Calculated properties

Bi3SbS6 (space group P21/m), neutral S vacancy, site 2e at 0.23 0.25 0.26, S-rich by r2SCAN+rVV10 -> E_form 1.6 eV
ordered Ga0.875Al0.125Sb (space group F-43m), self-trapped hole (STH) by r2SCAN+rVV10 (remark: no self-trapped carrier was found) -> self-trapping energy 0.00 eV
Ba2CoAuN (space group P4/mmm), (100) face, outermost layer a half-occupied layer of BaAu, subsurface BaCoN by DFT-r2SCAN -> azimuthally averaged tensile surface stress 0.8 N/m
Si2N2O (space group Cmc21), Al on Si's site next to O on N's site by PBE0 (remark: the host may rearrange around Al_Si–O_N(-2)) -> complex binding energy (Al_Si (q = -1) + O_N (q = -1) → (Al_Si–O_N) (q = -2), energy released on pairing) -0.32 eV